Calculated properties

YMgAl in P-62m; DFT (r2SCAN); plasma energy 1.8 eV; root mean square Fermi speed 0.44 ×10⁶ m/s; coupling weighted logarithmic mean phonon energy 18 meV; coupling weighted root mean square phonon energy 22 meV; lambda times mean square phonon energy 49 meV²; phonon energy below which half of lambda lies 17 meV
tetragonal Cu₃Ga₃SiSe₈ in #81; hybrid DFT (HSE06); electronic permittivity 7.28; refractive index 2.70; birefringence 0.014; reflectance below the gap 0.211; electronic polarisability 54.4 Å³ per formula unit
Ca4Te2SeS in P2/m, at 600 K; r2SCAN+rVV10; median free path (heat carriers) 32 nm; median speed (heat carriers) 2.4 km/s; median lifetime (heat carriers) 12 ps
rhombohedral GeSe (germanium monoselenide) in #166, temperature: 300 K; r2SCAN+rVV10; lattice thermal conductivity within one 100 nm grain (a) 5.7 W/(m K); lattice thermal conductivity within one 100 nm grain (b) 5.7 W/(m K); lattice thermal conductivity within one 100 nm grain (c) 0.50 W/(m K)
cubic TaMnCoAl in #216, temperature: 600 K; DFT (r2SCAN); frequency below which heat is carried in 100 nm grains (50%) 106 cm-1; frequency below which heat is carried in 100 nm grains (90%) 264 cm-1
rhombohedral YAlO₃ (yttrium orthoaluminate) in #167; DFT (r2SCAN); rms displacement along one axis at 298 K (Y) 0.076 Å; rms displacement along one axis at 298 K (Al) 0.055 Å; rms displacement along one axis at 298 K (O) 0.080 Å
rhombohedral Sr₈CaP₆ in #148; HSE06 with spin–orbit coupling; undoped Seebeck coefficient with scattering by density of states (600 K) -112 μV/K; undoped Seebeck coefficient with scattering by density of states (900 K) -131 μV/K
tetragonal ordered Mg₀.₉₃₇₅Zn₀.₀₆₂₅O in #123; DFT (r2SCAN); theoretical band gap 5.03 eV
monoclinic Ba₂Ta₆O₁₅(SeO₃)₂ in #12, temperature: 300 K; DFT (r2SCAN); median free path (heat carriers) 19 nm; median speed (heat carriers) 2.6 km/s; median lifetime (heat carriers) 6.5 ps
orthorhombic Cs₃SbS₄ (cesium tetrathioantimonate) in #62; r2SCAN+rVV10; rms displacement along one axis at 298 K (Cs) 0.180 Å; rms displacement along one axis at 298 K (Sb) 0.135 Å; rms displacement along one axis at 298 K (S) 0.168 Å
rhombohedral Mg₃IrO₆ in #148, temperature: 600 K; DFT (r2SCAN); frequency below which heat is carried (50%) 69 cm-1; frequency below which heat is carried (90%) 211 cm-1
orthorhombic In₂HfO₅ in #62; DFT (r2SCAN); mean phonon frequency (In) 151 cm-1; mean phonon frequency (Hf) 174 cm-1; mean phonon frequency (O) 422 cm-1
orthorhombic AlTaO₄ (aluminium tantalate) in #60; DFT (r2SCAN); thermal pressure at 300 K (a) 3.5 MPa/K; thermal pressure at 300 K (b) 3.4 MPa/K; thermal pressure at 300 K (c) 3.5 MPa/K
triclinic Sr₂Co(SeO₃)₃ in #2; r2SCAN+U; mean phonon frequency (Sr) 126 cm-1; mean phonon frequency (Co) 194 cm-1; mean phonon frequency (Se) 257 cm-1; mean phonon frequency (O) 415 cm-1
tetragonal Ba₃Ti₂O₇ in #139; DFT (r2SCAN) (remark: has imaginary modes; without LO-TO splitting); highest zone-center phonon frequency 608 cm⁻¹
orthorhombic Bi₃AlO₆ in #36, negative charge carriers (e⁻); r2SCAN with spin–orbit coupling; highest power factor over relaxation time (300 K) 9.5 ×10¹⁰ W/(m K² s); highest power factor over relaxation time (600 K) 15 ×10¹⁰ W/(m K² s); highest power factor over relaxation time (900 K) 19 ×10¹⁰ W/(m K² s)